{"formula": "C-site vacancy close to the SiO2/4H-SiC interface, model 3 with SiO2 on both polar faces", "case": "0.7 Å from interface 2 toward the 4H-SiC bulk, C face (000-1) of 4H-SiC in contact with SiO2, Si-coordinated site, CN = 4", "xc": "TASK", "remark": "one site in one model; the defect moves or rebonds away from this site; includes a wider rearrangement of the stack; not converged with the cell's size; the same calculation in HSE06 missed its lab check", "effective correlation energy U (charge +1) [eV]": -3.47}
{"formula": "Ir(acac)3* → Ir(CH3C(O)CC(CH3)O)(acac)2* + H* step on iridium (211) bearing 5.5 adsorbed CO per nm²", "case": "1.82 nm² cell, acac: acetylacetonate", "xc": "harmonic transition-state theory on rev-vdW-DF2", "remark": "this method missed its lab check on clean surfaces' barriers; may be too fast, as any rise to the separated fragments isn't counted", "log10 of the forward rate constant in s⁻¹ (200 °C)": 9.2, "log10 of the forward rate constant in s⁻¹ (300 °C)": 9.9, "log10 of the forward rate constant in s⁻¹ (400 °C)": 10.4}
{"formula": "amorphous Ga-Zn oxide (Ga:Zn = 1:1)", "case": "O atom (bonded to 2 Ga and 1 Zn at 1.87 to 1.94 Å), defect-free, quenched sample 7", "xc": "r²SCAN with semicore states", "remark": "such values missed their lab check; a learned potential made the glass", "quadrupole coupling C_Q of ¹⁷O [MHz]": -3.50}
{"formula": "N vacancy with added F near the Al2SiO5/GaN(0001) interface", "case": "0.8 Å into the GaN from its (000-1) nitrogen-face interface with Al2SiO5 (interface 2)", "xc": "HSE", "remark": "one site in one model; includes a wider rearrangement of the stack; its depth differs with its charge; not checked against measurements", "binding energy (positive if bound) relative to interstitial F 5.1 Å into the GaN (Fermi level at the CBM of GaN) [eV]": 3.31}
{"formula": "amorphous indium zinc oxide with an atomic In:Zn ratio of 1:5", "case": "Zn atom (bonded to 4 O; 3.21 Å from the defect) at interstitial H (charge -1; as a hydroxyl; nearest metals Zn at 2.5 Å, Zn at 2.5 Å, Zn at 2.6 Å, Zn at 2.7 Å and In at 2.9 Å)", "xc": "r²SCAN", "remark": "not checked against measurements; a learned potential made the glass; it may ionize in a larger cell; metals trap two of the electrons, and in HSE06 such forms are almost never as stable as charge +1; includes a lasting rearrangement of the glass; without the cell's charged background, about 0.2 eV higher per unit of positive charge; with the core hole its sign may differ", "initial-state Zn 1s binding-energy shift (relative to its element's mean in the defect-free film) [eV]": -0.14, "initial-state Zn 1s binding-energy shift (relative to the same atom without the defect) [eV]": -0.04}
{"formula": "β-phase Si3N4 (0001) surface with areal densities of 6.0 NH2/nm² and 6.0 NH/nm²", "case": "band of the N-H stretch of weakly hydrogen-bonded NH bonded to two Si (2 modes per cell) at the reacting site before the step N-H* + B2H6 → N-B2H5* + H2, 1.5 nm² per periodic cell", "xc": "r²SCAN+rVV10", "remark": "such values missed their lab check in r2SCAN+rVV10; rough for a hydrogen-bonded group", "anharmonic wavenumber (Morse estimate) [cm-1]": 3222}
{"formula": "amorphous In-Ga oxide (In:Ga = 1:2)", "case": "O atom (bonded to 2 In and 1 Ga; 2.91 Å from the defect) at an O vacancy (charge 0; the missing O was bonded to 2 In and 1 Ga; nearest metals Ga at 1.5 Å, In at 1.8 Å, In at 2.3 Å, Ga at 3.4 Å and Ga at 3.4 Å)", "xc": "r²SCAN", "remark": "such values missed their lab check; a learned potential made the glass", "quadrupole coupling C_Q of ¹⁷O [MHz]": 5.81, "field-gradient asymmetry η": 0.32}
{"formula": "SiO2(101) (α-cristobalite) with OCH3 at 4.9 per nm²", "case": "recoil ejection of SiO(CH3) from the surface, 31.68 eV center-of-mass recoil of SiO(CH3) along the outward normal, with its Si atom 3.33 Å below the highest atom and 3 Si-O bonds to the substrate, cell area 1.63 nm², T = 0 K, one trajectory", "xc": "r²SCAN molecular dynamics", "magnetic moment within the SiO(CH3)'s atomic spheres (at 5.3 fs) [μB]": 0.00, "magnetic moment within the SiO(CH3)'s atomic spheres (at 10.56 fs) [μB]": 0.00, "magnetic moment within the SiO(CH3)'s atomic spheres (at 16.57 fs) [μB]": 0.24, "magnetic moment within the SiO(CH3)'s atomic spheres (at 24.12 fs) [μB]": 0.28, "magnetic moment within the SiO(CH3)'s atomic spheres (at 31.28 fs) [μB]": 0.05, "magnetic moment within the SiO(CH3)'s atomic spheres (at 40.07 fs) [μB]": 0.01}
{"formula": "zinc-blende CdTe", "case": "Cl_Te, ground-state structure at each charge state q", "xc": "DD-r²SCAN", "remark": "not checked against measurements", "relaxation volume (charge +1, Fermi level at the valence band top) [Å³]": -1.6, "relaxation volume (charge +1, Fermi level at the conduction band bottom) [Å³]": 11.8, "slope of the formation energy with tensile biaxial strain in the (001) plane (charge +1, Fermi level at the valence band top) [meV/%]": 3, "slope of the formation energy with tensile strain under uniaxial stress along [110] (charge +1, Fermi level at the valence band top) [meV/%]": 1}
{"formula": "CH3-passivated Si(111) with one CH3 per outermost Si atom", "case": "etch step (*Si)3Si(CH3) + HF(g) → (*Si)2SiF(CH3) + *SiH (HF breaking the Si-Si back bond), A_cell = 1.15 nm²", "xc": "r²SCAN+rVV10", "remark": "not checked against measurements", "reaction energy (from the separated reactants to the product, at the best site found) [eV]": -0.07}
{"formula": "a shorted capacitor of polar (Pca21) Hf0.5Zr0.5O2 (111) between Ir(111) electrodes", "case": "6 cation planes thick, ordered alloy, fcc Ir strained to fit the film, abrupt single-domain model, polarization counted from cubic fluorite, with 1 O removed for each outermost cation at its top interface, polarized away from the top interface, at the interface that the polarization points away from", "xc": "r²SCAN+rVV10", "remark": "not checked against measurements", "distance from the film's outermost cations to the electrode's first plane [Å]": 2.33, "buckling of the electrode's first plane [Å]": 0.33, "Bader charge of the nearer half of the electrode [e/nm²]": -6.38}
{"formula": "SiC", "sg": "P6_3mc", "case": "F interstitial at the C-core 90° basal Shockley partial dislocation, 4H polytype, Burgers vector 1/3⟨1-100⟩, line along ⟨11-20⟩, glide plane (0001), core structure: glide set, with the double-period reconstruction, one defect per 12.3 Å of line", "xc": "r²SCAN", "distance from F to its nearest atom (in the bulk, charge -1) [Å]": 1.86, "Löwdin charge of F (in the bulk, charge -1) [e]": -0.44}
{"formula": "Al(C2H5)3_ad on the IrAl(110) facet terminated by both Al and Ir and already bearing Cl adatoms at an areal density of 6.8 nm⁻²", "case": "slab cell with a surface area of 1.02 nm²", "xc": "r²SCAN+rVV10//rev-vdW-DF2", "remark": "the same calculation in rev-vdW-DF2 missed its lab check on clean surfaces; an adsorbed state may be short-lived; it may split as it lands", "adsorption energy (negative if bound) [eV]": -1.43}
{"formula": "decomposition of AlH3(N(CH3)3)* to AlH3* + N(CH3)3* on Rh(111) with a preadsorbed F layer of 9.9 nm⁻²", "case": "slab cell with a surface area of 1.01 nm²", "xc": "rev-vdW-DF2", "remark": "this method missed its lab check on clean surfaces' barriers; an adsorbed state may be short-lived; it may split as it lands", "activation barrier from the adsorbed reactant [eV]": 2.27}
{"formula": "a single Au adatom on Ru(0001) under 1.5% of biaxial compression", "xc": "transition-state theory on RPBE with r²SCAN+rVV10's prefactor", "remark": "not checked against measurements", "rate per path of hopping in the easiest direction (25 °C) [s⁻¹]": 3.8e+10}
{"formula": "pristine Co(0001)", "case": "C atom (bonded to H, C and S, and to Co of the surface; one of 2 alike) of intact adsorbed thiophene, at a coverage of 1.19/nm²", "xc": "r²SCAN+rVV10", "remark": "at best metastable, as a reacted form is lower", "bond length C-H [Å]": 1.08, "bond length C-C [Å]": 1.44, "bond length C-S [Å]": 1.79, "bond length C-Co (to the surface) [Å]": 1.99, "height above the adsorbate-free surface's top heavy atom [Å]": 2.1}